First-principles data

According to hybrid DFT (HSE06), the (110) MgCuP surface [F-43m, No. 216] (8.2 Å film) has a mean distance to the nearest neighbour of 2.439 Å, a distance between the film's outermost nuclei of 6.261 Å and a shortest distance between two atoms of 2.355 Å.

According to DFT-PBEsol, a neutral Mo-on-Nb antisite in Nb2Mo3Si10 [Fmmm] (45-atom cell) has a density of states within about 0.4 eV of the Fermi level of 0.248 states/eV per atom.

At the DFT-PBEsol level, Bi_Ti (7-fold site) in Ti5Se4 [I4/m, No. 87] (6.67% Bi) shows a density of states within about 0.4 eV of the Fermi level of 0.701 states/eV per atom.

According to DFT-PBEsol, Zr6NbRh5 [C2/m, No. 12] has a density of states within about 0.4 eV of the Fermi level of 0.758 states/eV per atom.